Compound; Symmetry; System; Theory; Remark; Result
iron trigallide (FeGa3); P42/mnm; Au replacing Ga (Au(Ga)) (2-fold site), with 4.17% gold; PBEsol; doubtful: the moment doesn't fit the electron count, so bands are partly filled on this k-mesh; "total spin moment ms of the cell 1.604 μB; highest spin magnetic moment among all atomic sites 0.545 μB"
ordered In0.2Ga0.2Al0.6Sb; Cm; -; r2SCAN; -; harmonic mean of the directional hole effective masses 0.163 m_0